Relaxed structures from a DFT study of MoOCl4 adsorbed on Mo(110) precovered with 5.3 NH per nm²

They can include metastable forms and reference structures, such as a clean host or a free molecule. Learned potentials proposed many of the starting structures, and made any amorphous part.

A slab (Cl4H6Mo65N6O), relaxed in rev-vdW-DF2 with the first 32 atoms held:
82
Lattice="10.9074 0 0 -3.6358 10.2836 0 0 0 25" pbc="T T F"
Mo 0 0 6
Mo 2.727 0 6
Mo 5.454 0 6
Mo 8.181 0 6
Mo -0.909 2.571 6
Mo 1.818 2.571 6
Mo 4.545 2.571 6
Mo 7.272 2.571 6
Mo -1.818 5.142 6
Mo 0.909 5.142 6
Mo 3.636 5.142 6
Mo 6.363 5.142 6
Mo -2.727 7.713 6
Mo 0 7.713 6
Mo 2.727 7.713 6
Mo 5.454 7.713 6
Mo 0.909 1.285 8.226
Mo 3.636 1.285 8.226
Mo 6.363 1.285 8.226
Mo 9.089 1.285 8.226
Mo 0 3.856 8.226
Mo 2.727 3.856 8.226
Mo 5.454 3.856 8.226
Mo 8.181 3.856 8.226
Mo -0.909 6.427 8.226
Mo 1.818 6.427 8.226
Mo 4.545 6.427 8.226
Mo 7.272 6.427 8.226
Mo -1.818 8.998 8.226
Mo 0.909 8.998 8.226
Mo 3.636 8.998 8.226
Mo 6.363 8.998 8.226
Mo 4.541 2.58 10.431
Mo 6.341 5.158 10.395
Mo 2.759 7.71 10.405
Mo 8.175 7.714 10.442
Mo -0.906 10.245 10.411
Mo 8.202 0.023 10.463
Mo -0.89 2.546 10.5
Mo 1.845 2.556 10.497
Mo 7.28 2.581 10.494
Mo -1.805 5.124 10.477
Mo 0.922 5.099 10.454
Mo 3.656 5.16 10.479
Mo 0.042 7.679 10.487
Mo 5.418 7.742 10.454
Mo -3.624 10.281 10.471
Mo 1.836 10.269 10.5
Mo 7.151 6.473 12.485
Mo 6.273 1.442 12.622
Mo 1.091 8.846 12.626
Mo 3.6 0.998 12.655
Mo 0.96 1.153 12.718
Mo 2.832 3.638 12.681
Mo 5.519 4.003 12.673
Mo 8.187 3.975 12.673
Mo 1.726 6.165 12.681
Mo -0.936 6.367 12.713
Mo 4.36 6.523 12.677
Mo -1.707 8.885 12.722
Mo 6.515 9.027 12.732
Mo 3.814 9.203 12.692
Mo 0.039 3.762 12.817
Mo 9.069 1.412 12.857
N 4.551 2.49 13.739
N 2.722 7.712 13.737
N 7.487 0.529 13.994
N 1.462 2.799 13.962
N 9.39 3.086 14.046
N 0.354 5.462 14.033
O 8.396 5.706 13.978
Mo 8.066 7.591 14.547
Cl 10.435 0.367 14.636
Cl -0.009 9.783 14.692
H 4.546 2.503 14.769
Cl 5.108 5.348 14.789
H 2.704 7.716 14.768
H 7.482 0.524 15.022
H 1.515 2.685 14.981
H 9.338 3.158 15.069
H 0.33 5.465 15.059
Cl 7.934 8.344 16.736
